r²SCAN+rVV10 gives the reaction O-H* + BCl3 → O-BCl2* + HCl (first ligand exchange) on Si(100)-(2×1) with one Si–OH and one Si–H on every dimer (same-side OH ordering along the row) (simulation cell of area 1.18 nm²) a vibrational zero-point contribution to the energy barrier from the adsorbed state of -0.09 eV, a change in zero-point energy from the separated reactants to the transition state of -0.04 eV, a ZPE correction to the pre-reaction adsorption energy of 0.05 eV and a ΔZPVE from isolated reactants to isolated products of -0.08 eV. r²SCAN+rVV10 gives the reaction O-AlMeCl* + H2O → O-AlCl(OH)* + CH4 (co-reactant's ligand exchange; following O-H* + AlMe2Cl → O-AlMeCl* + CH4; the grafted Al is bonded to one O and one OH of the surface) on alpha-cristobalite SiO2 (101) surface, single silanol coverage 4.9 /nm² (surface supercell of 1.63 nm²) a ZPE shift of the forward reaction barrier, from the adsorbed state of -0.13 eV, a ΔE_ZPE of the TS with respect to the separated reactants of -0.02 eV, a ZPE correction to the adsorption energy of the unreacted adsorbed state of 0.11 eV and a difference in zero-point energy between the separated products and the separated reactants (products minus reactants) of 0.03 eV.